Computed values

When the band of the O-C stretch of CH3 bonded to O (the higher in wavenumber of 2 such; 2 modes per cell) at the reacting site after the step Hf-O-H* + Ti(OMe)4 → Hf-O-Ti(OMe)3* + MeOH (earlier: HfCl4 binds at O-H and loses Cl as HCl, then H2O replaces the grafted group's Cl with OH, releasing HCl (three times)) on hydroxylated α-cristobalite SiO2(101) (single silanols, 4.9 OH/nm²) (1.6 nm² cell) is calculated with r2SCAN+rVV10 (remark: such values missed their lab check in r2SCAN+rVV10; the product may have lower forms), the intensity-weighted centroid of the harmonic frequencies is 1159 cm-1 and the harmonic vibrational frequency upon H-to-D isotopic substitution is 1157 cm-1.